Simulation summary

| Compound | Symmetry | System | Method | Static refractive index in the independent-particle approximation | Independent-particle birefringence Δn in the long-wavelength limit |
|---|---|---|---|---|---|
| NbOCl2 | C2 | gap: HSE06, wavelength: 468, thickness: 500 | r2SCAN+rVV10 with independent particles and HSE06's gap, at long wavelengths | 2.27 | 0.483 |
| CsInTe$_{2}$ | I4/mcm, tetragonal | gap: HSE06, wavelength: 589, thickness: 500 | r2SCAN+rVV10 with independent particles and HSE06's gap, at long wavelengths | 2.50 | 0.244 |
| AsPSe$_{3}$ | P3, trigonal | gap: HSE06, wavelength: 589, thickness: 50 | r2SCAN with independent particles and HSE06's gap, at long wavelengths | 3.78 | 0.355 |
| Ba(SCN)$_{2}$ | C2/c, monoclinic | gap: HSE06, wavelength: 589, thickness: 500 | r2SCAN with independent particles and HSE06's gap, at long wavelengths | 1.89 | 0.627 |
| RbSb(BF$_{4}$)F$_{3}$ | P2$_{1}$3, cubic | gap: HSE06, wavelength: 193, thickness: 500 | r2SCAN with independent particles and HSE06's gap, at long wavelengths | 1.46 | 0.000 |
| mixed-valence perovskite CsAuCl$_{3}$ | - | gap: own, wavelength: 589, thickness: 30 | r2SCAN with independent particles and r2SCAN's gap, at long wavelengths | 2.85 | 1.312 |
| HfZrO$_{2}$Se$_{2}$ | R3, rhombohedral | gap: G0W0, wavelength: 589, thickness: 500 | r2SCAN with independent particles and G0W0's gap, at long wavelengths | 2.67 | 0.000 |
| LiP | P3221 | gap: HSE06, wavelength: 589, thickness: 500 | r2SCAN+D4 with independent particles and HSE06's gap, at long wavelengths | 3.44 | 0.838 |
| wurtzite-derived Mg$_{2}$SbN$_{3}$ | Cmc2$_{1}$, orthorhombic | gap: HSE06, wavelength: 589, thickness: 500 | r2SCAN+rVV10 with independent particles and HSE06's gap, at long wavelengths | 2.24 | 0.010 |
| BaSn$_{2}$Te$_{2}$S | Pm, monoclinic | gap: HSE06, wavelength: 589, thickness: 500 | r2SCAN with independent particles and HSE06's gap, at long wavelengths | 4.35 | 1.289 |
| KAuTe | Pmma, orthorhombic | gap: HSE06, wavelength: 589, thickness: 500 | r2SCAN+rVV10 with independent particles and HSE06's gap, at long wavelengths | 2.41 | 0.702 |
| Mo2Sb3O9(BO3) | P1 | gap: G0W0, wavelength: 589, thickness: 500 | r2SCAN with independent particles and G0W0's gap, at long wavelengths | 2.05 | 0.106 |
| WSBr4 | I4 | gap: HSE06, wavelength: 589, thickness: 500 | r2SCAN+D4 with independent particles and HSE06's gap, at long wavelengths | 2.31 | 0.078 |
| Li2TiS3 | Fddd | gap: G0W0, wavelength: 589, thickness: 500 | r2SCAN+rVV10 with independent particles and G0W0's gap, at long wavelengths | 2.93 | 0.161 |
| KNa$_{7}$Be$_{4}$I$_{16}$ | Pm, monoclinic | gap: HSE06, wavelength: 589, thickness: 500 | r2SCAN+rVV10 with independent particles and HSE06's gap, at long wavelengths | 1.86 | 0.010 |
| AgInHfBr$_{6}$ | R3, rhombohedral | gap: HSE06, wavelength: 589, thickness: 500 | r2SCAN with independent particles and HSE06's gap, at long wavelengths | 2.16 | 0.136 |
| NaCaCuO$_{2}$ | I4mm, tetragonal | gap: HSE06, wavelength: 589, thickness: 500 | r2SCAN with independent particles and HSE06's gap, at long wavelengths | 1.98 | 0.014 |
| CsAsO2 | Cc | gap: HSE06, wavelength: 589, thickness: 500 | r2SCAN+rVV10 with independent particles and HSE06's gap, at long wavelengths | 1.81 | 0.064 |
| Rb$_{2}$TiO$_{3}$ | Cmcm, orthorhombic | gap: HSE06, wavelength: 589, thickness: 500 | r2SCAN with independent particles and HSE06's gap, at long wavelengths | 1.80 | 0.061 |
| NaSbSCl$_{2}$ | Cmcm, orthorhombic | gap: HSE06, wavelength: 589, thickness: 500 | r2SCAN with independent particles and HSE06's gap, at long wavelengths | 1.92 | 0.209 |
| BaBO$_{2}$(OH) | P2$_{1}$/c, monoclinic | gap: HSE06, wavelength: 589, thickness: 500 | r2SCAN with independent particles and HSE06's gap, at long wavelengths | 1.70 | 0.116 |
| Li$_{4}$Cd$_{3}$ZnP$_{4}$ | I$\bar{4}$2m, tetragonal | gap: HSE06, wavelength: 1550, thickness: 500 | r2SCAN with independent particles and HSE06's gap, at long wavelengths | 2.96 | 0.005 |
| RaHfS$_{3}$ | I4/mcm, tetragonal | gap: HSE06, wavelength: 589, thickness: 500 | r2SCAN+rVV10 with independent particles and HSE06's gap, at long wavelengths | 2.72 | 0.010 |
| NaMg$_{4}$AlP$_{4}$ | P$\bar{3}$m1, trigonal | gap: HSE06, wavelength: 589, thickness: 500 | r2SCAN with independent particles and HSE06's gap, at long wavelengths | 2.73 | 0.036 |